We ran HSE06 on Ga2GeSe in I-42d, No. 122 and found that its computed minimum direct band gap is 1.05 eV and its computed electronic band gap Eg with SOC included is 0.94 eV.

When scandium zirconium nitride (ScZr3N) in Pm-3m, No. 221 is calculated with r2SCAN, the formation enthalpy is -0.77 eV/atom.